* a shorted capacitor of tetragonal (P4mm) PbTiO3 (001) between O-ended IrO2(110) electrodes, 11 cation planes thick, ending in TiO2, rutile IrO2 strained to fit the film, abrupt single-domain model: r2SCAN+rVV10 (remark: not checked against measurements; an electrode reconstructed; a band edge is near the Fermi level in r2SCAN+rVV10, so carriers may spill into the film) zero-field out-of-plane polarisation of the structure at the centre of the film 79.5 μC/cm2, mid-film electric displacement 78.2 μC/cm2